DFT results

crystal  case  theory  remark  ⁶⁷Zn quadrupole coupling constant (C_Q) [MHz]
low-density amorphous structure of InGaZnO4 at 5.24 grams per cubic centimetre  Zn atom (bonded to 4 O; 3.34 Å from the defect) at interstitial H (charge -1; as H on metal; nearest metals In at 1.8 Å, In at 1.9 Å, Zn at 2.8 Å, Zn at 3.0 Å and Zn at 3.3 Å)  HSE06 on r²SCAN geometries  such values missed their lab check; a learned potential made the glass; usually not the lowest form at this charge; includes a lasting rearrangement of the glass; the sign means little, as η is near 1  -14.8